Computed values

We ran PBEsol on HSE06 geometries on a Sc–Nb defect pair (Sc$_{Hf}$–Nb$_{Hf}$) in baddeleyite-type HfO$_{2}$ (charge -1, spin 1/2, about C1 symmetry, nucleus: Hf with 7 O at 2.05 to 2.25 Å, 3.4 Å from the atom with the most spin) (remark: hardly checked against measurements for such a metal; the isotropic part lacks core polarization) and found that its isotropic hyperfine coupling constant of ¹⁷⁷Hf is 4.63 MHz and its ¹⁷⁷Hf dipolar HFC A$_{dip}$ (A∥ = A$_{iso}$ + 2A_dip) is 0.67 MHz.